1. Cr1 Li2 S4 Zr1 in P2/m: r2SCAN+SOC magnetic anisotropy energy density 0.020 MJ/m³, magnetocrystalline energy 0.017 meV per magnetic atom, μ₀H_K 0.17 T
2. Cr5Al in Cmmm: r2SCAN+SOC magnetic anisotropy energy density 0.0013 MJ/m³, magnetocrystalline energy 0.0001 meV per magnetic atom
3. Fe1 Pd1 Rh2 in R3̄m: r2SCAN+SOC magnetic anisotropy energy density 0.89 MJ/m³
4. Al1 Ni1 Pd1 Pt1 in Pmmm: r2SCAN+SOC magnetic anisotropy energy density 1.23 MJ/m³, magnetocrystalline energy 0.41 meV per magnetic atom
5. Mn3Pd12As in P4/mmm: r2SCAN+SOC magnetic anisotropy energy density -0.38 MJ/m³, magnetocrystalline energy -0.19 meV per magnetic atom
6. Co1 Ni2 Pd1 Sc4 in R3̄m: r2SCAN+SOC magnetic anisotropy energy density -0.020 MJ/m³, magnetocrystalline energy -0.016 meV per magnetic atom
7. Ag1 Al2 Cr1 in P4/mmm: r2SCAN+SOC magnetic anisotropy energy density 0.25 MJ/m³, magnetocrystalline energy 0.092 meV per magnetic atom
8. Co2 Sc2 V1 in C2/c: r2SCAN+SOC magnetic anisotropy energy density 0.026 MJ/m³, magnetocrystalline energy 0.0044 meV per magnetic atom